DFT results

MgMnPd6 (#107)
functional: hybrid DFT (HSE06)
magnetic moment: 0.70 μB per atom

Ca2Ga7Ge (#115), neutral V_Ca, 30-site supercell, all Δμ = 0 relative to the elemental phases
functional: DFT (PBEsol)
remark: doubtful
formation energy: 2.21 eV

BaSF (#12), (100)-oriented surface, 11.7 Å thick film
functional: DFT (PBEsol)
electron affinity: 1.22 eV

Ra2YOsO6 (#225), N_O, substituted fraction x = 1/18
functional: DFT (r2SCAN)
remark: not the ground state
substitution energy: 3.80 eV

LuScS2Br2, Te_Br (next to 2 Lu) in a sheet, substituted fraction x = 1/12
functional: DFT (r2SCAN)
substitution energy: 2.84 eV

Sr2ZnO3 (#15), (001)-oriented surface, 11.8 Å thick film
functional: hybrid DFT (HSE06)
surface energy: 0.98 J/m²

FeZn (P4/mmm), (110) surface, 10.7 Å film
functional: HISS
remark: doubtful: the cells may be in different spin or electronic states, so their differences needn't come from the stated change
work function: 4.11 eV

Fe2GeSi (#123), (110)-oriented surface, 5.9 Å thick film
functional: mTASK
magnetic moment: 1.09 μB per atom